Simulation summary

With SCAN, we obtain for La2 Sb1 (I4/mmm) (+3.6% isotropic strain within the (001) plane) an average DOS within approximately ±0.2 eV of the Fermi level of 1.322 states/eV per atom.

With DFT (PBEsol), we obtain for Cr1 Ir5 (P-62m) an average DOS within approximately ±0.2 eV of the Fermi level of 0.805 states/eV per atom.

Calculations on C2 Hf1 Ti2 (P3m1) with MN15-L yield an average DOS within approximately ±0.2 eV of the Fermi level of 0.318 states/eV per atom.

Calculations on Ir3 Ru3 V2 (R-3m) (sheared by +5.4% between the [0001] and [11-20] axes) with HSE12s (remark: doubtful: the k-mesh, or the interpolation on it, may be too coarse) yield an average DOS within approximately ±0.2 eV of the Fermi level of 0.636 states/eV per atom.

Calculations on In (I4/mmm) with HSE06 hybrid DFT yield an average DOS within approximately ±0.2 eV of the Fermi level of 0.381 states/eV per atom and a Fermi velocity averaged over the Fermi surface of 17.64 10⁵ m/s.

With BLYP, we obtain for Ir1 Ni1 Pt1 (Imma) (at 4.5 GPa) an average DOS within approximately ±0.2 eV of the Fermi level of 1.499 states/eV per atom.

Calculations on Pd1 Ta4 (I4/m) (at 5 GPa) with DFT (PBEsol) yield an average DOS within approximately ±0.2 eV of the Fermi level of 0.871 states/eV per atom.

Calculations on Ca2 In1 O6 W1 (Fm-3m) (at 6 GPa) with DFT (PBEsol) (remark: doubtful: the average over energy may be far from the value at the Fermi level itself, and can even change the other way) yield an average DOS within approximately ±0.2 eV of the Fermi level of 0.695 states/eV per atom.

With DFT (PBEsol), we obtain for S1 Ti1 (P-6m2) (+2.4% isotropic strain within the (11-20) plane) an average DOS within approximately ±0.2 eV of the Fermi level of 0.166 states/eV per atom, a Fermi velocity averaged over the Fermi surface of 2.193 10⁵ m/s, an E_strain of 16.45 meV/atom and an avg. in-plane stress (+ = tension) of 7.626 GPa.

Calculations on Nb3 S2 (I4/mmm) with r2SCAN meta-GGA yield an average DOS within approximately ±0.2 eV of the Fermi level of 0.457 states/eV per atom.

With SCAN, we obtain for Hf2 N5 Ru3 (I4/mmm) (cell parameters taken from Hf2Ti3N5) an average DOS within approximately ±0.2 eV of the Fermi level of 0.349 states/eV per atom, an electron spin polarization in an energy window around EF of -46.63 % and a maximum site-projected spin moment of 1.067 Bohr magnetons.

In experiments on MnSe2 (pyrite, Pa-3), the ordered moment is 5 μB (for Mn). Calculations on MnSe2 (Cmmm) with HSE06 hybrid DFT yield an average DOS within approximately ±0.2 eV of the Fermi level of 0.550 states/eV per atom and a maximum site-projected spin moment of 3.775 Bohr magnetons.

Calculations on Hf1 In1 Ti1 (P4/nmm) (cell parameters taken from ScHfIn) with r2SCAN meta-GGA yield an average DOS within approximately ±0.2 eV of the Fermi level of 1.033 states/eV per atom.

Calculations on Co2 Ta3 V1 (Fmm2) (+1% axial strain in the [001] direction) with optPBE-vdW yield an average DOS within approximately ±0.2 eV of the Fermi level of 0.957 states/eV per atom, an E_strain of 0.796 meV/atom and an axial stress under uniaxial loading (tensile positive) of 1.719 GPa.

With HSE06 hybrid DFT, we obtain for Co8 Fe1 (I4/mmm) an average DOS within approximately ±0.2 eV of the Fermi level of 0.269 states/eV per atom, an electron spin polarization in an energy window around EF of -29.24 % and a maximum site-projected spin moment of 3.265 Bohr magnetons.

Calculations on Ag1 Ge6 Y2 (Amm2) (cell parameters taken from Y2CuGe6) with r2SCAN meta-GGA (remark: doubtful: the k-mesh, or the interpolation on it, may be too coarse) yield an average DOS within approximately ±0.2 eV of the Fermi level of 0.237 states/eV per atom.

Calculations on YFe2GeP (I4mm) (-2.4% uniaxial strain along [110]) with v2-sregTM yield an average DOS within approximately ±0.2 eV of the Fermi level of 0.595 states/eV per atom.

Calculations on Ge7 Si1 Sn2 (Cm) with DFT (PBEsol) yield an average DOS within approximately ±0.2 eV of the Fermi level of 0.033 states/eV per atom.

Calculations on RhPtAgAl (F-43m) (at 10 GPa) with HSE06 hybrid DFT yield an average DOS within approximately ±0.2 eV of the Fermi level of 0.371 states/eV per atom and a Fermi velocity averaged over the Fermi surface of 6.774 10⁵ m/s.

With r2SCAN+D3(BJ), we obtain for In1 La1 S2 (R-3m) an average DOS within approximately ±0.2 eV of the Fermi level of 0.380 states/eV per atom and a Fermi velocity averaged over the Fermi surface of 5.148 10⁵ m/s.

With MN15-L, we obtain for Ag3 Y4 Zn1 (P4/mmm) an average DOS within approximately ±0.2 eV of the Fermi level of 0.886 states/eV per atom.

With r2SCAN meta-GGA, we obtain for Al2 Co1 Fe1 Ir2 Zr2 (P-4m2) an average DOS within approximately ±0.2 eV of the Fermi level of 0.169 states/eV per atom, an electron spin polarization in an energy window around EF of 61.96 % and a maximum site-projected spin moment of 1.398 Bohr magnetons.

With DFT-LDA, we obtain for CsCl-type TiPd (at 2.5 GPa) an average DOS within approximately ±0.2 eV of the Fermi level of 1.490 states/eV per atom and a Fermi velocity averaged over the Fermi surface of 3.740 10⁵ m/s.

With DFT (PBEsol), we obtain for In4GaSb5 (R-3m) (at 2 GPa) an average DOS within approximately ±0.2 eV of the Fermi level of 0.551 states/eV per atom.

With DFT (PBEsol), we obtain for UFe2P2 (P4/nmm) (+1.5% biaxial strain in the (001) plane) an average DOS within approximately ±0.2 eV of the Fermi level of 1.091 states/eV per atom, an electron spin polarization in an energy window around EF of 42.60 %, a maximum site-projected spin moment of 0.388 Bohr magnetons, an E_strain of 6.359 meV/atom and an avg. in-plane stress (+ = tension) of 5.000 GPa.

With r2SCAN+SOC, we obtain for Cd3 V1 (Pm-3m) (cell parameters taken from NbCd3) an average DOS within approximately ±0.2 eV of the Fermi level of 0.671 states/eV per atom, a maximum site-projected spin moment of 2.694 Bohr magnetons and a largest orbital moment magnitude on any atom of 0.073 Bohr magnetons.

With r2SCAN meta-GGA, we obtain for Ge1 S1 Te4 Zn4 (I4mm) an average DOS within approximately ±0.2 eV of the Fermi level of 0.280 states/eV per atom.

With DFT (PBEsol), we obtain for Ga1 U1 Zn1 (P63/mmc) an average DOS within approximately ±0.2 eV of the Fermi level of 1.316 states/eV per atom, an electron spin polarization in an energy window around EF of 34.24 %, a G_Hill of 67.23 GPa, a Young's modulus E in the Hill approximation of 166.5 GPa, an elastic constant C11 of 182.4 GPa and an elastic constant C12 of 79.19 GPa.

With DFT (PBEsol), we obtain for Pt1 Ru1 W2 (Pmmm) an average DOS within approximately ±0.2 eV of the Fermi level of 0.578 states/eV per atom, a Fermi velocity averaged over the Fermi surface of 5.108 10⁵ m/s, a G_Hill of 163.7 GPa, a Young's modulus E in the Hill approximation of 420.6 GPa, a VRH Poisson's ratio of 0.285 and a longitudinal sound velocity vl (polycrystalline) of 5.407 km s⁻¹.

Calculations on O6 Pb2 Ru1 Ta1 (P4/mmm) with DFT-LDA yield an average DOS within approximately ±0.2 eV of the Fermi level of 0.437 states/eV per atom, an electron spin polarization in an energy window around EF of -5.19 % and a maximum site-projected spin moment of 0.180 Bohr magnetons.

With r2SCAN meta-GGA, we obtain for Al2 In4 Sr3 (C2/m) an average DOS within approximately ±0.2 eV of the Fermi level of 0.354 states/eV per atom.

Calculations on Ag3 Ni5 (Fmmm) (-3.6% axial strain in the [100] direction) with TM yield an average DOS within approximately ±0.2 eV of the Fermi level of 1.113 states/eV per atom, an electron spin polarization in an energy window around EF of -66.43 % and a maximum site-projected spin moment of 0.563 Bohr magnetons.